First-principles data

compound & space group & case & method & remark & electron effective mass m* [m_0] \\
\hline
β-SbO₂ & - & - & PBEsol & - & 0.78 \\
cubic ordered AlSb₀.₂₅As₀.₇₅ & No. 215 & uniaxially strained by -1.5% along [001] & PBE & - & 0.14 \\
chalcopyrite LiAlTe₂ & - & - & PBE & doubtful & 0.44 \\
orthorhombic lithium lanthanum tin oxide LiLaSn₂O₆ & No. 25 & - & LDA & - & 0.24 \\
tetragonal ordered W₀.₅Mo₀.₅O₃ & No. 103 & (001)-plane biaxial strain: +0.5% & PBEsol & doubtful: the result may have an error that comes from the set-up or the analysis & 0.24 \\
rhombohedral gallium aluminum oxide GaAlO₃ & No. 161 & (0001)-plane biaxial strain: +1.6% & GLLB-SC & - & 0.36 \\
orthorhombic zinc tin oxide ZnSn₂O₅ & No. 63 & - & PBE & - & 0.20 \\
hexagonal ordered InSe₀.₅S₀.₅ & No. 187 & - & PBE+D4 & - & 0.09 \\
cubic cesium bromide CsBr & No. 221 & fixed TlBr cell & r2SCAN & - & 0.46 \\
cubic Ca₃PH₃ & No. 221 & fixed Ca₃PF₃ cell & PBEsol & - & 0.63 \\
trigonal ordered SnZrS₀.₅Se₃.₅ & No. 156 & - & LDA & doubtful: the gap is so narrow that the bands may be inverted & 0.41 \\
rhombohedral lanthanum zirconium oxide La₄Zr₃O₁₂ & No. 148 & (101̄0)-plane biaxial strain: -1.6% & PBE & - & 1.46 \\